According to SevenNet-0 (machine-learned potential), trigonal ZrAg5O3 in P31m, no. 157 has a lowest optical phonon at the zone centre (negative if imaginary) of 41.30 cm⁻¹. At the HISS+SOC level, tetragonal Cu2PtIn in I4/mmm, no. 139 shows a density of states within about 0.2 eV of the Fermi level of 0.254 states/eV per atom and a mean Fermi velocity of 12.95 10⁵ m/s.